Computed values

Calculations on the initial uptake of bis(cyclopentadienyl)ruthenium with no inhibitor on bare Ru(0001) versus 4H-SiC(0001), with one OH on each top Si atom (precursor at 10 Pa) with transition-state theory on optB88-vdW//r2SCAN+rVV10 (no better than guessing on published processes) (remark: r2SCAN+rVV10 missed its lab check on sticking probabilities; first steps on ideal surfaces, not a film's selectivity; this approach missed its lab check on selectivity; uptake on Ru(0001) may be too high; uptake on hydroxylated SiC may be too low) yield an orders of magnitude in uptake-rate ratio, Ru(0001) over hydroxylated SiC, at 150 °C of 29.5, an orders of magnitude in uptake-rate ratio, Ru(0001) over hydroxylated SiC, at 250 °C of 24.6 and an orders of magnitude in uptake-rate ratio, Ru(0001) over hydroxylated SiC, at 350 °C of 21.3.